First-principles data

| crystal | symmetry | system | method | remark | result |
|---|---|---|---|---|---|
| tetragonal La5Mg4Al | P4/m, tetragonal | - | r2SCAN meta-GGA | - | volume 30.6 Å³ per atom |
| orthorhombic WFeB | Pnma, orthorhombic | no spin | r2SCAN meta-GGA | - | shear modulus 177 GPa; Young's modulus 456 GPa |
| tetragonal Rb2MgHgF6 | P4/mmm, tetragonal | - | HSE06 hybrid DFT | - | calculated least direct gap 4.93 eV |
| LiTl3F6 | Fm-3m | - | r2SCAN meta-GGA | - | net moment 0.00 μB per atom |
| monoclinic MoS2 (molybdenum disulfide) | C2/m, monoclinic | - | DFT (PBE) | - | calculated band gap 0.00 eV |
| NpSe | Fm-3m | element: Se, temperature: 1200, vacancies: 2 | PET-OMat, by classical dynamics | an upper limit | log10 of Se's tracer diffusion coefficient (or its upper limit) at 1200 K with 2% of its sites empty, in dynamics under a universal potential -8.38 cm²/s |
| orthorhombic KTaN2 | Pna21, orthorhombic | - | DFT (PBE) | - | volume 19.0 Å³ per atom |
| rhombohedral Sm4Mn2FeB6 | R-3m, rhombohedral | - | r2SCAN meta-GGA | - | volume 14.9 Å³ per atom |
| monoclinic Li4GeO3(O2) | P21, monoclinic | - | HSE06 hybrid DFT | - | calculated least direct gap 4.48 eV |
| tetragonal Li3I2Cl | I-4m2, tetragonal | - | r2SCAN+rVV10 | - | net moment 0.00 μB per atom |
| trigonal Ru3AlSn2 | P-3m1, trigonal | - | r2SCAN meta-GGA | - | energy of formation -0.30 eV per atom |
| rhombohedral K4ZnSb2 | R-3m, rhombohedral | - | r2SCAN+rVV10 | - | volume 41.8 Å³ per atom |